ordered AgI₀.₇₅Cl₀.₂₅ in Pm3̄m, No. 221; DFT-PBEsol; ρ 6.940 g cm⁻³; mean distance to the closest neighbouring atom 2.938 angstrom; unit cell dimension a 5.875 angstrom; Cl–neighbour distance averaged over the 6 closest atoms 2.938 angstrom; I–neighbour distance averaged over the 6 closest atoms 2.938 angstrom
LuAs2O4Cl in P4/mmm; MACE-MPA-0 (machine-learned potential); cell volume per atom 13.8 A^3/atom